Computed values

Task: estimate the rev-vdW-DF2 result for the surface reaction H2(a) → 2 H(a) on ruthenium (10-15) precovered with 2.4 Me-amd per square nanometre (1.69 nm² cell, Me-amd: N,N'-dimethylacetamidinate) (remark: this method missed its lab check on clean surfaces' barriers; any barrier to entering the layer is left out).
Answer: energy of the transition state relative to the gas-phase reactant -0.15 eV

Task: estimate the RPBE//rev-vdW-DF2 result for RhCl(CO)2(ads) → RhCl(CO)(ads) + CO(ads) on B-covered Rh(211), initial B coverage 10.3 atoms nm⁻² (surface cell area 1.07 nm²).
Answer: energy of the transition state relative to the gas-phase reactant -2.31 eV and energy of the transition state less that on the clean surface, both relative to the gas 0.31 eV